Computed values

## a-SiO2 with a surface OH coverage of 4.1 per nm², reaction O-[C5H15N2Si]* + Ru(EtCp)2 → O-Ru(EtCp)* + [C5H15N2Si]EtCp (Ru(EtCp)2 = bis(ethylcyclopentadienyl)ruthenium) at a full inhibitor layer of tris(dimethylamino)(methyl)silane (bound by SiMe(NMe2)3 + H* → SiC5H15N2* + C2H7N; 1.4 per nm²), less one molecule per cell,, in-plane cell area 1.45 nm²
optB88-vdW//r2SCAN+rVV10 results
remark: not checked against measurements; from a constrained structure, not a true saddle; one patch of a glass that a learned potential made; the slab has a lower form
apparent barrier (transition state vs. separated reactants): 3.72 eV
activation energy Ea referenced to the adsorbed state: 5.17 eV

## amorphous Si3N4 with 4.3×10¹⁴ cm⁻² NH2 and 4.3×10¹⁴ cm⁻² NH, reaction [C2H3O2]* + Mo(cht)(CO)3 → [C2H3O2]Mo(cht)(CO)2* + CO (Mo(cht)(CO)3 = tricarbonyl(cycloheptatriene)molybdenum) at a full inhibitor layer of acetic acid (bound by AcOH + NH2* → C2H3O2* + NH3; 4.3 per nm²), less one molecule per cell,, in-plane cell area 1.16 nm²
rev-vdW-DF2//r2SCAN+rVV10 results
remark: not checked against measurements; an unconfirmed saddle; its edge-sharing tetrahedra may be unusually reactive; one patch of a glass that a learned potential made; the slab has a lower form
apparent barrier (transition state vs. separated reactants): 0.92 eV
activation energy Ea referenced to the adsorbed state: 1.66 eV